According to HSE06 on r²SCAN+rVV10 geometries, a freestanding (0001)-oriented film of wurtzite AlN (P63mc, 6 cation layers thick) (2×2 cell, with 2 × (F⁻ added on the positive face and H⁺ added on the negative face) per 33 Å² cell) (remark: not checked against measurements; sensitive to the arrangement of H) has a vacuum-level shift on going from the negatively to the positively polarised face of 0.50 eV.